Calculated properties

With r2SCAN+rVV10, we obtain for the reaction [C2H3O2]* + Mo(NtBu)2(NMe2)2 → NMe2* + [C2H3O2]Mo(NtBu)2(NMe2)* (Mo(NtBu)2(NMe2)2 = bis(tert-butylimido)bis(dimethylamido)molybdenum) at a full inhibitor layer of acetic acid (bound by AcOH → C2H3O2* + ½ H2; 5.6 per nm²), less one molecule per cell, on clean TiN(100) (simulation cell cross-section 1.78 nm²) (remark: other bonds change too) a Bader net atomic charge of the reacting Ti at the saddle point of 2.00 e, a Bader net atomic charge of the reacting O at the saddle point of -1.27 e, a Bader net atomic charge of the reacting Mo at the saddle point of 2.27 e and a Bader net atomic charge of the reacting N at the saddle point of -1.16 e.